Calculated properties

Crystal & System & Functional & Remark & Ground-state intrinsic atomic orbital charge q$_{IAO}$ of Hf [e] \\
\hline
amorphous HfO$_2$ film on amorphous InGaZn$_4$O$_7$ & Hf atom (bonded to 5 O at 2.00 to 2.29 Å and 1 F at 2.12 Å; bonded to the added F; 0.4 Å into the amorphous HfO2 from the interface) at an O vacancy with added F (charge +1; 0.3 Å into the amorphous InGaZn4O7 from the interface) in a stack & DFT-HSE06 & one small model of the interface & 1.54 \\
Hf$_{0.5}$Zr$_{0.5}$O$_2$ (orthorhombic, (100) orientation) on SiO$_2$ (amorphous) & Hf atom (bonded to 6 O at 2.04 to 2.22 Å; 2.2 Å from the defect's centre; 1.5 Å into the orthorhombic Hf0.5Zr0.5O2 from the interface) at an O vacancy (charge +2; 0.4 Å into the orthorhombic Hf0.5Zr0.5O2 from the interface) in a stack & DFT-HSE06 & one small model of the interface; the alloy is an ordered stand-in; atoms move off their sites & 1.60 \\
amorphous HfO$_2$ film on amorphous In$_2$O$_3$ & Hf atom (bonded to 6 O at 1.94 to 2.49 Å; 3.0 Å from the defect's centre; 0.6 Å into the amorphous HfO2 from the interface) at an O vacancy with added 2 H (charge +4; 2.1 Å into the amorphous In2O3 from the interface) in a stack & DFT-HSE06 & one small model of the interface; the passivant doesn't stay bonded at the defect & 1.61 \\
Ga-terminated GaAs(001)/HfO$_2$ heterostructure & Hf atom (bonded to 7 O at 1.99 to 2.83 Å; 2.9 Å into the amorphous HfO2 from the interface) in a stack & DFT-HSE06 & one small model of the interface & 1.51 \\